| crystal | system | theory | remark | distance of its centre of mass from the sheet's mid-plane [Å] | lateral distance of its centre of mass from the defect's centre [Å] | angle between the line from the molecule's F to its H and the normal that points away from the sheet [degrees] | Bader charge of the molecule [e] | shortest distance from the molecule's H to the sheet's Mo [Å] | F-H bond length in the molecule [Å] |
|---|---|---|---|---|---|---|---|---|---|
| one HF molecule on free-standing monolayer 1H-MoS2 with two S vacancies on opposite faces, placed as close as they can be | in its physisorption well | r2SCAN+rVV10 | the molecule can also react with the sheet | 3.35 | 0.06 | 176 | -0.09 | 2.95 | 0.944 |